AlBSb$_2$ (R3m) by LDA -> volume 23 Å³/atom
SnGeSi6O16 (C2) by PBEsol -> volume 15 Å³/atom
L12 Fe$_3$Ni by PBE -> volume 12 Å³/atom
CGeSi$_4$ (P-1) by r2SCAN -> volume 17 Å³/atom